Simulation summary

crystal & case & functional & remark & result \\
\hline
bare Mo(110) slab & C atom (bonded to H and 2 C, and to Mo of the surface; C-C 1.43 to 1.46 Å, C-surface Mo 2.25 Å; one of 2 alike) of intact adsorbed benzotriazole, surface concentration Γ = 0.89 nm⁻² & r2SCAN+rVV10 & - & bond length C-H 1.08 Å; height above the adsorbate-free surface's top heavy atom 2.3 Å \\
the gas-phase dissociation VH2 → VH + H & - & B2GP-PLYP-D3(BJ)//ωB97X-D3(BJ) & not checked against measurements & bond dissociation energy at 0 K 2.43 eV \\